{"formula": "Zr3Au2Al", "sg": "P4/mmm", "xc": "r2SCAN meta-GGA", "remark": "metallic, and in good metals electrons carry most of the heat", "K/μ": 2.85, "P-wave velocity V_P [km s⁻¹]": 4.33, "shear wave velocity [km s⁻¹]": 2.12, "mean sound velocity v_m [km s⁻¹]": 2.38, "Θ_D [K]": 264, "minimum lattice contribution to the thermal conductivity [W/mK]": 0.66}
{"formula": "vanadium ruthenium germanide (V₂Ru₃Ge)", "sg": "Cmmm, #65", "xc": "r2SCAN meta-GGA", "remark": "metallic, and in good metals electrons carry most of the heat", "K/μ": 2.08, "P-wave velocity V_P [km s⁻¹]": 6.50, "shear wave velocity [km s⁻¹]": 3.52, "mean sound velocity v_m [km s⁻¹]": 3.93, "Θ_D [K]": 492, "minimum lattice contribution to the thermal conductivity [W/mK]": 1.3}
{"formula": "intermetallic La₃ZrIn₁₂", "sg": "P4/mmm, #123", "xc": "r2SCAN meta-GGA", "remark": "metallic, and in good metals electrons carry most of the heat", "K/μ": 2.02, "P-wave velocity V_P [km s⁻¹]": 3.61, "shear wave velocity [km s⁻¹]": 1.97, "mean sound velocity v_m [km s⁻¹]": 2.20, "Θ_D [K]": 221, "minimum lattice contribution to the thermal conductivity [W/mK]": 0.48}
{"formula": "EuGaGe", "sg": "P63/mmc", "xc": "r2SCAN meta-GGA", "remark": "metallic, and in good metals electrons carry most of the heat", "K/μ": 1.28, "P-wave velocity V_P [km s⁻¹]": 4.02, "shear wave velocity [km s⁻¹]": 2.49, "mean sound velocity v_m [km s⁻¹]": 2.74, "Θ_D [K]": 286, "minimum lattice contribution to the thermal conductivity [W/mK]": 0.62}